Calculations on a nanosheet of YInCl2 with DFT (LDA) yield a DOS within ~0.2 eV of EF of 0.965 states/eV per atom.

Calculations on CdZnTe2 in P3m1 with Stillinger-Weber (force field) yield an atomic volume of 31.0 Å³/atom.

With PBE+D3(BJ), we obtain for In3GaAs2P2 in R3m (1 + 1 superlattice) an atomic volume of 26.1 Å³/atom.

With DFT-r2SCAN, we obtain for AuCu3-type ThSn3 in Pm-3m a DOS within ~0.4 eV of EF of 0.667 states/eV per atom.

Calculations on Mg3In3SiGe in P1 (2/2 SL) with DFT-PBE yield an enthalpy of formation of 0.03 eV atom⁻¹.

With DFT (LDA), we obtain for SnGeSeS in Pm an orientationally averaged effective hole mass (harmonic average) of 0.428 m₀.

Calculations on a nanosheet of SnS2 with PBE+D3(BJ) yield a lattice parameter a of 3.662 Å, a mean nearest-neighbor separation of 2.583 Å and a vertical distance between the top and bottom atoms of 2.969 Å.

With PW91, we obtain for NbMo3 in R-3m (remark: doubtful: it includes the strain energy of another functional's geometry) an enthalpy of formation of -0.08 eV atom⁻¹.

With DFT-PBEsol, we obtain for PtAg2Au2 in P2/c (2/2 SL) a DOS within ~0.4 eV of EF of 0.367 states/eV per atom.

With DFT-r2SCAN, we obtain for Ta2NbCN2 in Amm2 a lattice parameter a of 2.920 Å, a b-axis length of 9.201 Å, a c-axis length of 5.211 Å, a mass density of 11.74 g cm⁻³, a mean nearest-neighbor separation of 2.099 Å and a mean interatomic distance between tantalum and its 6 nearest neighbouring atoms of 2.182 Å.

Calculations on Ag2MnCoO4 in P-6m2 (2/2 SL) with DFT-PBEsol yield an atomic volume of 11.0 Å³/atom.

Calculations on a nanosheet of MoS2 with DFT-HSE06 yield an ionisation energy of 6.35 eV.